Within r2SCAN, PdCo4Pt [P2/m, no. 10] (constrained to the MnCo4Pd lattice) is found to have a near-Fermi-level density of states (DOS, window half-width ≈ 0.2 eV) of 0.760 states/eV per atom, a spin polarisation in the vicinity of the Fermi level of -59.38 % and a maximum local spin moment of 2.019 μB. Within TASK, HfZrAl2 [Amm2] is found to have a near-Fermi-level density of states (DOS, window half-width ≈ 0.2 eV) of 0.508 states/eV per atom and a mean magnitude of the group velocity on the Fermi surface of 5.435 10⁵ m/s. Within HSE06, Pd3Pt [P-6m2, no. 187] is found to have a near-Fermi-level density of states (DOS, window half-width ≈ 0.2 eV) of 1.355 states/eV per atom and a mean magnitude of the group velocity on the Fermi surface of 3.517 10⁵ m/s. Within r2SCAN, BaMnSb [P4/nmm] (remark: not the ground state) is found to have a near-Fermi-level density of states (DOS, window half-width ≈ 0.2 eV) of 0.391 states/eV per atom, a spin polarisation in the vicinity of the Fermi level of -82.48 %, a G_Hill of 19.89 GPa, a modulus of elasticity (Hill average) of 51.05 GPa, a second-order elastic constant C11 of 82.45 GPa and a second-order elastic constant C12 of 13.18 GPa. Within PBEsol, MnCo4Fe [P6/mmm, no. 191] (-1.2% [0001] uniaxial strain) (remark: doubtful) is found to have a near-Fermi-level density of states (DOS, window half-width ≈ 0.2 eV) of 1.042 states/eV per atom, a spin polarisation in the vicinity of the Fermi level of -29.43 %, a maximum local spin moment of 2.694 μB, a strain energy Es of 1.868 meV atom⁻¹ and a uniaxial stress σ (positive in tension) of -4.689 GPa. Al2Y6C [Fm-3m, no. 225] (constrained to the Y6Al2O lattice) was studied in MS-B86bl, where its near-Fermi-level density of states (DOS, window half-width ≈ 0.2 eV) equals 0.651 states/eV per atom. Within LDA, SnZrSe3Te [P3m1, no. 156] is found to have a near-Fermi-level density of states (DOS, window half-width ≈ 0.2 eV) of 0.231 states/eV per atom. BaNi3Cu2 [P6/mmm] was studied in rev-vdW-DF2, where its near-Fermi-level density of states (DOS, window half-width ≈ 0.2 eV) equals 0.872 states/eV per atom. Within r2SCAN, Zr2CO [R-3m, no. 166] (at a pressure of 4 GPa) is found to have a near-Fermi-level density of states (DOS, window half-width ≈ 0.2 eV) of 0.277 states/eV per atom, a mean magnitude of the group velocity on the Fermi surface of 6.794 10⁵ m/s, an intraband plasma frequency ωp (isotropic average) of 5.975 eV, an intraband plasma energy for polarisation parallel to the basal plane of 6.843 eV, an intraband plasma frequency ωp (E ∥ c) of 3.664 eV and an orientation-averaged ρλ product of 11.98 10⁻¹⁶ Ω m². Within SCAN+rVV10, ScY2MgP [P4/mmm, no. 123] is found to have a near-Fermi-level density of states (DOS, window half-width ≈ 0.2 eV) of 0.942 states/eV per atom. AlPt3Hf2 [R-3m, no. 166] was studied in rMS-RPBEl, where its near-Fermi-level density of states (DOS, window half-width ≈ 0.2 eV) equals 0.817 states/eV per atom. MoTiN2 [I4_1/amd, no. 141] (constrained to the TiNbN2 lattice) was studied in HSE06, where its near-Fermi-level density of states (DOS, window half-width ≈ 0.2 eV) equals 0.497 states/eV per atom. ZnPtSc [P-62m, no. 189] was studied in PBEsol, where its near-Fermi-level density of states (DOS, window half-width ≈ 0.2 eV) equals 0.752 states/eV per atom. Within PBEsol, Al5TaTi2 [Pmmm, no. 47] is found to have a near-Fermi-level density of states (DOS, window half-width ≈ 0.2 eV) of 0.409 states/eV per atom, a G_Hill of 86.33 GPa, a modulus of elasticity (Hill average) of 211.0 GPa, a Hill-averaged Poisson ratio of 0.222, a polycrystalline longitudinal sound velocity of 6.670 km/s and a transverse sound velocity vt of the polycrystalline aggregate of 3.988 km/s. Ga2Pd2ScLa [P-3m1, no. 164] was studied in HSE06, where its near-Fermi-level density of states (DOS, window half-width ≈ 0.2 eV) equals 0.534 states/eV per atom. Within LDA (VWN), Mo2Rh [I4/mmm] is found to have a near-Fermi-level density of states (DOS, window half-width ≈ 0.2 eV) of 0.521 states/eV per atom and a mean magnitude of the group velocity on the Fermi surface of 5.952 10⁵ m/s. Within WC, AlYAg [P6_3/mmc, no. 194] (constrained to the MgYAl lattice) is found to have a near-Fermi-level density of states (DOS, window half-width ≈ 0.2 eV) of 0.665 states/eV per atom. MnW3 [Cmmm, no. 65] was studied in r2SCAN, where its near-Fermi-level density of states (DOS, window half-width ≈ 0.2 eV) equals 0.620 states/eV per atom, its mean magnitude of the group velocity on the Fermi surface equals 4.709 10⁵ m/s, its spin polarisation in the vicinity of the Fermi level equals -2.83 % and its maximum local spin moment equals 2.916 μB. Within r2SCAN, K6Hg3O [C2/m] (at 2 GPa) is found to have a near-Fermi-level density of states (DOS, window half-width ≈ 0.2 eV) of 0.521 states/eV per atom. RuPtNiSi3 [R3m] was studied in LDA, where its near-Fermi-level density of states (DOS, window half-width ≈ 0.2 eV) equals 0.611 states/eV per atom. Within WC, CuO [P4_2/mmc, no. 131] (-2.4% strain along [100], no Poisson relaxation) is found to have a near-Fermi-level density of states (DOS, window half-width ≈ 0.2 eV) of 0.545 states/eV per atom, a mean magnitude of the group velocity on the Fermi surface of 3.014 10⁵ m/s, a strain energy Es of 4.711 meV atom⁻¹ and a uniaxial stress σ (positive in tension) of -5.802 GPa. TbSH [P4/nmm, no. 129] was studied in PBEsol+SOC, where its near-Fermi-level density of states (DOS, window half-width ≈ 0.2 eV) equals 2.440 states/eV per atom, its maximum local spin moment equals 5.727 μB and its maximum on-site orbital magnetic moment (absolute value) equals 1.719 μB. Within HSE06, FePtCaSi2 [I-4m2, no. 119] is found to have a near-Fermi-level density of states (DOS, window half-width ≈ 0.2 eV) of 0.245 states/eV per atom, a G_Hill of 92.19 GPa, a modulus of elasticity (Hill average) of 223.8 GPa, a second-order elastic constant C11 of 270.0 GPa, a second-order elastic constant C12 of 70.73 GPa and a second-order elastic constant C13 of 70.21 GPa. Within HSE12s, Co2IrTi [P4/mmm, no. 123] is found to have a near-Fermi-level density of states (DOS, window half-width ≈ 0.2 eV) of 0.497 states/eV per atom and a mean magnitude of the group velocity on the Fermi surface of 4.642 10⁵ m/s. Rh2Ca [Fd-3m, no. 227] was studied in PBEsol, where its near-Fermi-level density of states (DOS, window half-width ≈ 0.2 eV) equals 1.097 states/eV per atom. BaSb2O6 [P4/mmm, no. 123] (biaxially strained by -2% in the (001) plane) was studied in PBEsol, where its near-Fermi-level density of states (DOS, window half-width ≈ 0.2 eV) equals 0.214 states/eV per atom, its strain energy Es equals 11.72 meV atom⁻¹ and its average in-plane stress (σxx + σyy)/2 (tensile > 0) equals -6.932 GPa. Within r²SCAN+rVV10, GaIr2Mg [P4/mmm, no. 123] (ε_biax = +1.5% in the (100) plane, all other strains zero) is found to have a near-Fermi-level density of states (DOS, window half-width ≈ 0.2 eV) of 0.258 states/eV per atom, a mean magnitude of the group velocity on the Fermi surface of 9.352 10⁵ m/s, a strain energy Es of 9.291 meV atom⁻¹ and an average in-plane stress (σxx + σyy)/2 (tensile > 0) of 6.907 GPa. Within PBEsol, MnCoPtNi [Pmmm] (+1.5% biaxial strain in the (001) plane) is found to have a near-Fermi-level density of states (DOS, window half-width ≈ 0.2 eV) of 1.185 states/eV per atom, a mean magnitude of the group velocity on the Fermi surface of 2.577 10⁵ m/s, a spin polarisation in the vicinity of the Fermi level of 25.97 %, a maximum local spin moment of 2.928 μB, a strain energy Es of 5.639 meV atom⁻¹ and an average in-plane stress (σxx + σyy)/2 (tensile > 0) of 4.796 GPa. Within v2-sregTM, CoCuIn3 [P3m1] (+2% biaxial strain in the (11-20) plane) is found to have a near-Fermi-level density of states (DOS, window half-width ≈ 0.2 eV) of 0.398 states/eV per atom. Within PBEsol, Ti2HfB6 [P6/mmm, no. 191] is found to have a near-Fermi-level density of states (DOS, window half-width ≈ 0.2 eV) of 0.134 states/eV per atom. BaCaAg2Sn2 [Imm2] (-1.5% biaxial strain in the (100) plane) was studied in r²SCAN+SOC, where its near-Fermi-level density of states (DOS, window half-width ≈ 0.2 eV) equals 0.269 states/eV per atom, its strain energy Es equals 3.089 meV atom⁻¹ and its average in-plane stress (σxx + σyy)/2 (tensile > 0) equals -1.220 GPa. GaCuAg4As [P4/mmm, no. 123] was studied in r²SCAN-L, where its near-Fermi-level density of states (DOS, window half-width ≈ 0.2 eV) equals 0.361 states/eV per atom.